Simulation summary

A 2D form of AgCrO3F in C2/m, No. 12 (2 layers) was studied in rVV10, where its EA equals 6.21 eV. Ga substituting for Be in BeHgS2 in P-4m2 (1 in 8) was studied in hybrid DFT (HSE06), where its calculated maximum bandgap in the neighbourhood of the Fermi energy equals 1.829 eV and its calculated energy gap between occupied and unoccupied states equals 0.000 eV. Si substituting for Se in CdSe in Fm-3m (1 in 16) was studied in DFT-PBEsol (remark: doubtful), where its energy of substitution equals 2.97 eV. Te at the Se position (site 3 of 4) in a sheet of PtSSe (1 in 12) was studied in hybrid DFT (HSE06), where its calculated maximum bandgap in the neighbourhood of the Fermi energy equals 2.036 eV and its calculated energy gap between occupied and unoccupied states equals 2.036 eV. Within r²SCAN+SOC, wurtzite-stannite Ag2ZnSiS4(110) surface (10.0 Å film) (remark: doubtful: it includes the strain energy of another functional's geometry) is found to have a specific surface energy of 0.25 J/m^2. Within MS-B86bl, a neutral Ga vacancy (site 3 of 5) in Ga5N2P2Sb in Cm (30-atom cell, from the pure elements) (remark: doubtful: it includes the strain energy of another functional's geometry) is found to have a formation energy of 2.39 eV. A slab model of the (110) surface of WCr3 (about 8 Å thick, with Mo for the outermost Cr) was studied in DFT-PBEsol, where its calculated E_gap equals 0.00 eV. Y2NiGe3 in P6/mmm, No. 191 was studied in MACE-MPA-0 (machine-learned potential), where its formation energy equals -0.76 eV/atom. Within DFT (r2SCAN), the (001) surface of Mn4CuS8 in F-43m (9.2 Å film) (remark: not the ground state) is found to have an average nearest-neighbor distance ⟨d_NN⟩ of 2.313 Å, a slab thickness d between the centres of the outermost atoms of 7.590 Å and a minimum nearest-neighbour distance of 2.263 Å. Within vdW-DF, Ge4Si(100) surface in C2/m, No. 12 (17.2 Å film, hydrogen-capped) is found to have an EA of 3.71 eV. A 2D form of SnHgSe2 in R3m, No. 160 (1 layer) was studied in r²SCAN+D3(BJ) (remark: doubtful), where its valence band maximum below the vacuum level equals 4.87 eV. Within r²SCAN+SOC, the (100) surface of Mg2ZrRh in I4/mmm (10.7 Å film) is found to have a D(E) averaged from about 0.2 eV below to about 0.2 eV above E_F of 0.693 states/eV per atom.